First-principles data

1. α-cristobalite SiO₂(101) slab with 4.9 single Si–OH groups per square nanometer of surface, reaction O-Pd(acac)* + H2 → O-PdH* + Hacac (co-reactant's ligand exchange; following O-H* + Pd(acac)2 → O-Pd(acac)* + Hacac; the grafted Pd is bonded to one O and one OH of the surface), simulation cell of area 1.63 nm²: HSE06-D3(BJ)//r2SCAN+rVV10 (remark: r2SCAN+rVV10 missed its lab check on barriers) energy barrier relative to the adsorbed reactants 1.08 eV, transition-state energy relative to the separated reactants 0.99 eV, ΔE‡_rev (adsorbed products → TS) 0.97 eV, largest energy rise from any state to any later state along the reaction coordinate, including product desorption 1.14 eV